DFT results

crystal	space group	method	bulk modulus [GPa]
Mn2Ga3	#164	PET-OMat-S (machine-learned potential)	88
Cd6SSeTe4	#8	Stillinger-Weber (force field)	28
Ti2VReS8	#44	r2SCAN+D3(BJ)	53
Mg2NiAg	#225	HSE12s	75